{"formula": "LaPt4CuAlGa", "sg": "P2/m, #10", "xc": "PBEsol", "calculated band gap [eV]": 0.00}
{"formula": "IrAl3", "sg": "Cmcm", "xc": "MS-B86bl", "density of states within about 0.2 eV of the Fermi level [states/eV per atom]": 0.209}
{"formula": "In2MnZr2S6", "sg": "C2/m, #12", "case": "neutral copper interstitial defect (Cu_i), 33-atom cell, from the pure elements", "xc": "r²SCAN+rVV10", "remark": "not the ground state; doubtful: it includes the strain energy of another functional's geometry", "formation energy [eV]": 1.00}
{"formula": "ordered In0.5Ga0.5Te", "case": "nickel substitutional on indium (Ni_In) in a sheet, 1 in 9", "xc": "vdW-DF-cx", "remark": "doubtful", "work function [eV]": 4.83}
{"formula": "InBi (1 0 0)", "sg": "P4/nmm, #129", "case": "4.9 Å film", "xc": "LDA", "remark": "doubtful: it includes the strain energy of another functional's geometry", "surface energy [J/m²]": 0.48}
{"formula": "Ag2Cu", "sg": "C2/m, #12", "case": "palladium substitutional on silver (Pd_Ag) (site 3 of 3), 1 in 24", "xc": "HSE06", "density of states within about 0.4 eV of the Fermi level [states/eV per atom]": 0.251}
{"formula": "BaNi2Si", "sg": "R-3m, #166", "xc": "PBEsol", "density of states within about 0.2 eV of the Fermi level [states/eV per atom]": 0.738, "mean Fermi velocity [10⁵ m/s]": 4.071, "shear modulus (Hill average) [GPa]": 28.72, "Young's modulus (Hill average) [GPa]": 76.72, "elastic constant C11 [GPa]": 161.7, "elastic constant C12 [GPa]": 61.09}
{"formula": "TiV2Se6", "case": "freestanding sheet", "xc": "HSE06", "largest spin moment on one atom [μB]": 1.521}
{"formula": "WIr2In", "sg": "P4/mmm", "case": "(110) surface, 4.0 Å film", "xc": "r²SCAN+SOC", "density of states within about 0.2 eV of the Fermi level [states/eV per atom]": 0.848}
{"formula": "YAuO2", "sg": "R-3m, #166", "xc": "MACE-MPA-0 (machine-learned potential)", "lowest optical phonon at the zone centre (negative if imaginary) [cm⁻¹]": 88.00}
{"formula": "LiCN", "sg": "Pnma", "case": "(010) surface, 9.1 Å film", "xc": "HSE12", "electron affinity [eV]": 1.16}
{"formula": "CsCl-type PdCu", "xc": "r2SCAN", "density of states within about 0.4 eV of the Fermi level [states/eV per atom]": 1.036}
{"formula": "Sc4BiAsSe2", "sg": "P2/m, #10", "case": "neutral scandium vacancy (V_Sc) (next to 1 As, 2 Bi and 3 Se), 32-atom cell", "xc": "HISS", "density of states within about 0.4 eV of the Fermi level [states/eV per atom]": 0.292}
{"formula": "Nb5Mo4 (1 0 1)", "sg": "I4/mmm, #139", "case": "12.1 Å film", "xc": "HSE06", "work function [eV]": 3.72}
{"formula": "ScInAl2N4", "sg": "Pmm2", "xc": "r2SCAN", "lattice constant a [Å]": 3.021, "lattice constant b [Å]": 4.406, "lattice constant c [Å]": 6.122}
{"formula": "Ni5Pt3Si4", "sg": "I-42m", "xc": "r²SCAN+rVV10", "volume [Å³ per atom]": 13.3}
{"formula": "LaCu2F6 (1 1 0)", "sg": "C2/m, #12", "case": "11.1 Å film", "xc": "r2SCAN", "calculated band gap [eV]": 0.00}
{"formula": "Cu2FeSiS4", "sg": "Pmn2_1, #31", "case": "indium substitutional on silicon (In_Si), 1 in 4", "xc": "r2SCAN", "lattice constant a [Å]": 7.446, "lattice constant b [Å]": 6.411, "lattice constant c [Å]": 6.150, "mean distance from the doped site to its 4 nearest neighbours [Å]": 2.451, "change in volume per atom [%]": 2.607}
{"formula": "CdSnZn2Te4", "sg": "C2/m", "case": "(100) surface, 13.7 Å film", "xc": "HSE06", "remark": "doubtful: it includes the strain energy of another functional's geometry", "surface energy [J/m²]": 0.17}
{"formula": "MgVI4", "sg": "P2/m, #10", "xc": "MS1", "largest spin moment on one atom [μB]": 2.650}
{"formula": "La3NTeSe (0 1 0)", "sg": "P2_1/m, #11", "case": "8.4 Å film", "xc": "HSE06", "calculated band gap [eV]": 0.00}
{"formula": "CoAl2", "sg": "P4/mmm, #123", "case": "neutral aluminum-on-cobalt antisite (Al_Co), 24-atom cell, Al-rich", "xc": "MACE-MPA-0 (machine-learned potential)", "formation energy [eV]": 0.98}
{"formula": "γ-InSe", "case": "freestanding sheet, 3 layers", "xc": "HSE06+D3", "calculated smallest direct gap [eV]": 1.589, "hole mass (harmonic mean over directions) [m_e]": 5.709, "lab value": "bulk InSe (rhombohedral, R3m): smallest direct gap 1.35 eV"}
{"formula": "WSi3O8", "sg": "C222, #21", "xc": "PBEsol", "formation energy [eV per atom]": -2.28}